DFT results

| Formula | Space group | Method | Mean B–neighbor distance (4 nearest neighbors) [Å] | Mean Al–neighbor distance (4 nearest neighbors) [Å] |
|---|---|---|---|---|
| iridium indium aluminum boride (Ir4In4AlB) | C2/m, No. 12 | r2SCAN | 2.099 | 2.479 |